| Formula | Case | Method | Remark | Result |
|---|---|---|---|---|
| unsupported 8-cation-layer (101) slab cleaved from ferroelectric o-HfO$_{2}$ (Pca21) | c as the polar axis, biaxial strain of -3%, OH⁻/H⁺ adsorbed on the positive/negative polar surfaces, 1 each per 34 Å² | r2SCAN on r2SCAN+rVV10 geometries | not checked against measurements | γ$_{surf}$ (mean of both faces, relative to the equally strained crystal and free H2O at 0 K) 1.21 J/m2; energy relative to the bulk monoclinic (P21/c) phase without strain and free H2O at 0 K 481.2 meV per cation; energy of the corresponding bulk at the same strain with respect to unstrained monoclinic (P21/c) bulk 157.5 meV per cation |
| unsupported 6-cation-layer (001) slab cleaved from ferroelectric o-ZrO$_{2}$ (Pca21) | bulk polarization along c, 1×2 supercell, OH⁻ on the positive termination and H⁺ on the negative one, each at a coverage of 2 per 53 Å² cell | LDA on r2SCAN+rVV10 geometries | not checked against measurements | γ$_{surf}$ (mean of both faces, relative to the crystal and free H2O at 0 K) 1.21 J/m2; total energy referenced to the bulk monoclinic (P21/c) crystal and isolated H$_{2}$O molecules at T = 0 K 375.5 meV per cation; energy of the uncleaved crystal above the bulk monoclinic phase (space group P21/c) 40.1 meV per cation |
| substrate-free Hf$_{0.5}$Zr$_{0.5}$O$_{2}$ film 5 cation layers thick, cut parallel to the (-101) plane of the monoclinic P21/c crystal | plane-by-plane Hf/Zr ordering, uncovered surfaces | HSE06 on r2SCAN+rVV10 geometries | not checked against measurements | γ$_{surf}$ (mean of both faces) 1.41 J/m2; ΔE vs. bulk monoclinic (P21/c) 614.5 meV per cation; size of the vacuum-level shift from one face to the other 0.04 eV |